First-principles data

Formula; Space group; Functional; Remark; Result
La₂O₅Sr₂; #64; HSE06 hybrid DFT; -; "electronic part of the relative permittivity (εel) 4.00; refractive index 2.00; Δn 0.059; sub-bandgap reflectance 0.111; clamped-ion polarisability 17.1 Å³ per formula unit"
BaMoF5; C2/c; HSE06 hybrid DFT; -; "electronic part of the relative permittivity (εel) 2.15; refractive index 1.47; Δn 0.013; sub-bandgap reflectance 0.036; clamped-ion polarisability 9.08 Å³ per formula unit"
BaCuF₇Fe; #9; HSE06 hybrid DFT; -; "electronic part of the relative permittivity (εel) 2.51; refractive index 1.58; Δn 0.027; sub-bandgap reflectance 0.051; clamped-ion polarisability 10.5 Å³ per formula unit"
Ca3CoMnO6; C2/c; r²SCAN+U and HSE06; has imaginary modes; "electronic part of the relative permittivity (εel) 4.30; refractive index 2.07; Δn 0.147; sub-bandgap reflectance 0.122; clamped-ion polarisability 15.9 Å³ per formula unit; maximum polar-mode LO frequency ωLO 693 cm-1"